Computed values

Formula	Symmetry	Method	E_form [eV atom⁻¹]
MgPa2O6	C2/c	HSE06	-3.6